The Al-Al pair (Al_{Si}–Al_{Si}) in 4H-silicon carbide (P63mc, No. 186) (4H polytype, charge -1, spin 1/2, on the hexagonal site of Si and the hexagonal site of Si, about Cs symmetry, nucleus: C with 4 Si at 1.88 to 1.89 Å, 3.0 Å from the atom with the most spin, mean of 2 alike) was studied in r2SCAN on HSE06 geometries (remark: in a test radical the isotropic part was over 25% off the all-electron value), where its carbon-13 contact hyperfine coupling equals 2.92 MHz and its dipolar ¹³C hyperfine coupling constant T (A∥ = a_iso + 2T) equals 2.58 MHz.
The C-B pair (C_{i}–B_{C}) in carbon (Fd-3m, No. 227) (charge 0, spin 1/2, about Cs symmetry, nucleus: C with 3 C at 1.25 to 1.44 Å and 1 B at 1.89 Å, part of the defect, 1.25 Å from the atom with the most spin) was studied in PBEsol on HSE06 geometries, where its carbon-13 contact hyperfine coupling equals -22.9 MHz, its dipolar ¹³C hyperfine coupling constant T (A∥ = a_iso + 2T) equals -4.67 MHz and its integrated spin magnetization in the atom's Voronoi volume equals -0.002 electrons.